Simulation summary

Q: What does r2SCAN+rVV10 give for a (211)-oriented Zr2N surface [#136]?
A: The workfunction is 3.24 eV.

Q: What does r2SCAN give for a (11-22)-oriented Y5Ga3 surface [#193]?
A: The workfunction is 3.32 eV.

Q: What does r2SCAN+rVV10 give for the (112) surface of Pt2Si [I4/mmm]?
A: The workfunction is 5.31 eV.
When Pt2Si (I4/mmm) is measured, the work function is 5.6 eV.

Q: What does r2SCAN give for a (10-11)-oriented Chevrel-type CdMo6Se8 surface?
A: The workfunction is 5.11 eV.

Task: estimate the r2SCAN result for a (332)-oriented Zr4CuGe surface [#124].
Answer: workfunction 3.91 eV

Task: estimate the r2SCAN result for a (103)-oriented La2PtO4 surface [#139].
Answer: workfunction 4.90 eV

Q: What does r2SCAN give for the (130) surface of Ti3AlN [Cmcm]?
A: The workfunction is 3.94 eV.

Task: estimate the r2SCAN+rVV10 result for a (101)-oriented Rh9Te16 surface [#10].
Answer: workfunction 5.02 eV

Task: estimate the r2SCAN result for a (10-11)-oriented HoSc2Fe9 surface [#166].
Answer: workfunction 3.34 eV

Task: estimate the r2SCAN+rVV10 result for the (11-24) surface of B82-Zr2Al [P63/mmc].
Answer: workfunction 3.82 eV

Task: estimate the r2SCAN result for a (11-20)-oriented DyPt4In4 surface [#194].
Answer: workfunction 4.35 eV

Q: What does r2SCAN give for a (111)-oriented Sc2NiSi3 surface [#59] (non-spin-polarized)?
A: The workfunction is 4.34 eV.

Task: estimate the r2SCAN result for a (30-31)-oriented Lu3Tl surface [#194].
Answer: workfunction 3.57 eV

Q: What does r2SCAN give for the (100) surface of Hf4C2O [C2/m]?
A: The workfunction is 4.63 eV.

Q: What does r2SCAN give for a (113)-oriented Pd2Cu13 surface [#2]?
A: The workfunction is 4.82 eV.

Task: estimate the r2SCAN result for the (210) surface of NbV2 [Fd-3m].
Answer: workfunction 3.75 eV

Task: estimate the r2SCAN result for the (111) surface of Cr3RhN [Pm-3m].
Answer: workfunction 4.88 eV

Q: What does r2SCAN give for a (100)-oriented half-Heusler TiIrSn surface?
A: The workfunction is 4.19 eV.

Q: What does r2SCAN give for a (100)-oriented La3O3Se surface [#12]?
A: The workfunction is 2.27 eV.

Q: What does r2SCAN give for a (20-1)-oriented NbAs2 surface [#12]?
A: The workfunction is 4.99 eV.

Task: estimate the r2SCAN result for a (0001)-oriented Mo2Fe3Si surface [#194].
Answer: workfunction 4.35 eV

Task: estimate the r2SCAN result for the (11-20) surface of TiFe6Ge6 [P6/mmm].
Answer: workfunction 4.08 eV

Task: estimate the r2SCAN result for the (01-1) surface of Fe7Al12 [P-1].
Answer: workfunction 4.31 eV

Q: What does r2SCAN give for a (131)-oriented MgZr2N3 surface [#12]?
A: The workfunction is 2.26 eV.

Task: estimate the r2SCAN+rVV10 result for a (011)-oriented BiSc3Te2 surface [#63].
Answer: workfunction 3.40 eV

Task: estimate the r2SCAN result for a (41-50)-oriented La3IrCd3 surface [#148].
Answer: workfunction 3.01 eV

Task: estimate the r2SCAN result for a (112)-oriented Ca2Cu2Ga surface [#71].
Answer: workfunction 3.21 eV

Q: What does r2SCAN give for a (11-20)-oriented NiAs-type MnSb surface [#194]?
A: The workfunction is 4.53 eV.

Task: estimate the r2SCAN result for a (01-15)-oriented Ti5Sn2N3 surface [#166].
Answer: workfunction 3.78 eV

Task: estimate the r2SCAN+rVV10 result for a (101)-oriented In4As3S surface [#121].
Answer: workfunction 4.25 eV

Task: estimate the r2SCAN result for a (001)-oriented Sc2Zr3N4 surface [#12].
Answer: workfunction 3.49 eV

Task: estimate the r2SCAN result for a (111)-oriented Nb2B surface [#140].
Answer: workfunction 3.72 eV